Simulation summary

## cubic Ba2RhTaO6 (space group Fm-3m, cubic)
r²SCAN results
remark: doubtful
orientation-averaged phonon thermal conductivity at 300 K for isotopically pure material: 10.04 W/mK

## cubic Si3GeC4 (space group P-43m, cubic)
r²SCAN results
remark: doubtful: two programs disagree under PBEsol
orientation-averaged phonon thermal conductivity at 300 K for isotopically pure material: 294.6 W/mK

## Zn4SO3 (space group P-43m)
GGA-PBEsol results
orientation-averaged phonon thermal conductivity at 300 K for isotopically pure material: 20.41 W/mK

## cubic SiGe3C4 (space group P-43m, cubic)
r²SCAN results
remark: doubtful: two programs disagree under PBEsol
orientation-averaged phonon thermal conductivity at 300 K for isotopically pure material: 303.5 W/mK